Calculated properties

According to r2SCAN, Ti4SnSb [P-6m2] has a magnetic moment of 0.2 μB per atom.

According to HSE06, K$_3$BS$_3$ [P2$_1$/c, #14] has a theoretical least direct gap of 3.83 eV.

At the r²SCAN+DMFT at 600 K level, GdTiO$_3$ [Pnma, #62] shows a magnetic ions' share of the states at the poorer edge of the gap by DMFT, taken as 0 if there is no gap or a wide band sets it of 84 %.

According to HSE06, AlV$_3$O$_9$ [C2/c, #15] has a magnetic moment of 0.0 μB per atom.

At the r2SCAN level, the (110) surface of B2 CoAl [Pm-3m] shows a work function of 5.0 eV.

At the r²SCAN+rVV10 level, SiPo [R3m, #160] shows a formation energy of 0.4 eV per atom.

At the HSE06 level, Mg$_8$V$_5$O$_{16}$ [P1, #1] shows a theoretical least direct gap of 1.47 eV.

At the r2SCAN level, Si$_3$P$_4$ [I$\bar{4}$2m, #121] shows a formation energy of -0.1 eV per atom.

According to r²SCAN+rVV10, La3SiSb [Pnma] has a density of 5.80 g/cm³, an energy above competing phases of 45 meV/atom, a cohesive energy of 5.03 eV/atom and a states at Fermi level of 0.66 per eV per atom.

According to HSE06, Lu$_2$Cu(SO$_4$)$_2$(TeO$_3$)$_2$ [P$\bar{1}$, #2] has a theoretical band gap of 4.4 eV.

At the diffusion Monte Carlo on cohesion (with LDA's fixed nodes) level, YZrF$_7$ [P2$_1$, #4] shows a cohesive energy by diffusion Monte Carlo of 6.119 eV per atom.

At the r²SCAN+rVV10 level, As$_2$TeSe$_2$ [C2/m, #12] shows a formation energy of -0.1 eV per atom.

According to HSE06, Mg$_4$TeSe$_2$S [P$\bar{4}$m2, #115] has a theoretical band gap of 2.8 eV.

At the r2SCAN level, CaB$_2$C$_6$ [Cmmm, #65] shows a formation energy of -0.2 eV per atom.

At the r2SCAN level, Sr3Cu2Sc2O5S2 [I4/mmm] shows a bulk modulus of 100 GPa.

At the r2SCAN level, the (11$\bar{2}$0) facet of ScInTe$_3$ [R3m, #160] shows a surface energy of 0.5 J/m².